1. orthorhombic La-Pd-Au compound LaPd2Au [Pmma], (001) facet, t_film = 6.8 Å: vdW-DF density of states within about 0.2 eV of the Fermi level 0.562 states/eV per atom
2. orthorhombic Hf2ZrIrAu2Al3 [Amm2]: r²SCAN+SOC density of states within about 0.2 eV of the Fermi level 0.478 states/eV per atom
3. tetragonal pentavanadium trisilicide [I4/mcm], (101) facet, t_film = 6.3 Å: DFT (r2SCAN) density of states within about 0.2 eV of the Fermi level 0.835 states/eV per atom
4. CrRu2 [P63/mmc], (10-10) surface, 7.1 Å film: DFT (r2SCAN) (remark: doubtful) density of states within about 0.2 eV of the Fermi level 1.033 states/eV per atom, spin polarisation near the Fermi level 6.20 %, largest spin moment on one atom 3.088 μB